{"compound": "LaNiB2", "space_group": "P41", "method": "PBE", "energy of formation [eV/atom]": -0.28}